Calculated properties

| formula | symmetry | functional | mean formation energy of a set of vacancies [eV] |
|---|---|---|---|
| LaPdIn4 | Cmcm | DFT (r2SCAN) | 0.83 |
| Sr2Au3Bi | Fmmm | DFT (r2SCAN) | 0.95 |
| V5Si3 | I4/mcm | DFT (r2SCAN) | 1.62 |
| Y2Fe2Ni15 | R-3m | DFT (r2SCAN) | 1.52 |
| Sr3Cu4Ge4 | Immm | DFT (r2SCAN) | 1.39 |
| Ca2Rh2Sb | C2/c | DFT (r2SCAN) | 1.71 |
| Fe2Co3Al | P-3m1 | DFT (r2SCAN) | 1.96 |
| Ti5VRh6 | Immm | DFT (r2SCAN) | 1.72 |
| Sc3CuGa2 | P-3m1 | DFT (r2SCAN) | 1.24 |
| Co2Rh3 | R-3m | DFT (r2SCAN) | 1.80 |
| CoGa2Al | Cmcm | DFT (r2SCAN) | 0.76 |
| TmAl2 | Fd-3m | DFT (r2SCAN) | 1.83 |
| MoSi2-type HfPd2 | - | DFT (r2SCAN) | 1.96 |
| Ir3Si4 | Pnma | DFT (r2SCAN) | 1.42 |
| BaRu2Ge2 | I4/mmm | DFT (r2SCAN) | 2.47 |
| Mn5GeSi2 | Cmcm | DFT (r2SCAN) | 1.46 |
| Sr2Ga3Al | P-6m2 | DFT (r2SCAN) | 1.88 |
| GdMn2Ge2 | I4/mmm | DFT (r2SCAN) | 1.54 |
| SrAg9Zn2 | I4_1/amd | DFT (r2SCAN) | 0.81 |
| Sc4NiGe8 | Pmm2 | DFT (r2SCAN) | 0.77 |
| Ba2Sr5Ca5 | C2/m | DFT (r2SCAN) | 1.02 |
| BaPd2Bi2 | P2_1/m | r2SCAN+rVV10 | 1.12 |
| TiTc2Sb | Fm-3m | DFT (r2SCAN) | 1.44 |
| α-Th | - | DFT (r2SCAN) | 2.24 |